DFT results

potassium barium protactinium oxide (K3Ba2PaO6) (C2/m, #12) by DFT (r2SCAN) => 3p-projected electron count per K site in the occupied bands 6.0, normalized first moment of the occupied K 3p projected density of states about the VBM -12.63 eV, 5p-projected electron count per Ba site in the occupied bands 5.9, normalized first moment of the occupied Ba 5p projected density of states about the VBM -10.64 eV, 6d-projected electron count per Pa site in the occupied bands 1.7, normalized first moment of the occupied Pa 6d projected density of states about the VBM -2.00 eV
La2Pd4PtSn3 intermetallic (P-4m2, #115) by DFT (r2SCAN) => 5d-projected electron count per Pt site in the occupied bands 9.1, centroid of the occupied Pt 5d PDOS (EF = 0) -2.78 eV, 5s-projected electron count per Sn site in the occupied bands 1.4, centroid of the occupied Sn 5s PDOS (EF = 0) -7.78 eV, 5p-projected electron count per Sn site in the occupied bands 2.7, centroid of the occupied Sn 5p PDOS (EF = 0) -2.96 eV